Calculated properties

DFT (LDA) gives LaY2RhPd2Sn3 [Amm2] a formation energy of -0.99 eV/atom.
DFT-PBEsol gives BePb4S5 [R-3m] a density of states within about 0.2 eV of the Fermi level of 0.043 states/eV per atom.
DFT-r2SCAN gives Ni5Cu3In4 [P3m1] a density of 9.384 g/cm³, a mean distance to the nearest neighbour of 2.576 Å, a lattice constant a of 4.260 Å, a lattice constant c of 10.62 Å and a mean distance from the Cu site to its 14 nearest neighbours of 2.793 Å.
DFT-r2SCAN predicts that InAg2Sb [P21/m] has a mean distance from the Ag site to its 8 nearest neighbours of 2.947 Å.
r2SCAN+D3(BJ) gives PtV2S6 [C2/m] (at 3 GPa) a longest distance from V to its first shell of neighbours of 2.458 Å and a change in volume of -5.465 %.
DFT (LDA) predicts that C10H6As4O4 [Fmmm] has a volume of 13.4 Å³/atom.
r2SCAN+D3(BJ) predicts that boron monoselenide [R-3m] (under 3 GPa) has a volume of 15.2 Å³/atom.
MACE-MPA-0 (machine-learned potential) predicts that NaGeO [I4/mmm] (remark: without LO-TO splitting) has a highest zone-center phonon frequency of 706 cm-1.
DFT-PBEsol predicts that LaSb2O4Cl [P4/mmm] has a static dielectric constant of 70.7.
DFT-r2SCAN predicts that SrCoGaO6 [P312] has a density of states within about 0.2 eV of the Fermi level of 0.665 states/eV per atom, a spin polarisation near the Fermi level of -100 % and a largest spin moment on one atom of 1.388 μB.
CHGNet 0.3.0 (machine-learned potential) gives Ba2BiTaO6 [R-3] (under 6 GPa) a volume of 15.5 Å³/atom.
PET-OMat-S (machine-learned potential) gives MgCoGa [P4/nmm] a lowest optical phonon at the zone centre (negative if imaginary) of 122.2 cm⁻¹.
SCAN predicts that MgTl2HfTe4 [P4/nbm] has a calculated band gap of 1.28 eV.
BEEF-vdW predicts that Au5In [P2/m] has a density of states within about 0.2 eV of the Fermi level of 0.297 states/eV per atom.
DFT-r2SCAN predicts that HfCo2NiSi5 [P3m1] (-1.6% uniaxial strain along [0001]) has a volume of 13.7 Å³/atom.
DFT-HSE06 predicts that Ba3PbW2O6F8 [P1] (on the lattice of Ba3CaW2O6F8) has a calculated smallest direct gap of 4.781 eV.